Computed values

When Hf2TiC3 (I4/mmm) is calculated with GGA-PBEsol, the mean atomic volume is 11.5 Å³ per atom.
We ran Stillinger-Weber (force field) on HgSe₃Zn₂ (C2) (remark: without LO-TO splitting) and found that its maximum zone-center phonon frequency (no LO-TO splitting) is 276 1/cm.
We ran HSE on ZnZr (P4/nmm) and found that its DOS within ~0.2 eV of E_F is 0.522 states/eV per atom and its avg. Fermi velocity v_F is 4.768 10⁵ m/s.
When AgRh₂Ru₃ (P3m1) is calculated with GGA-PBEsol, the formation energy from the elements is 0.16 eV/atom.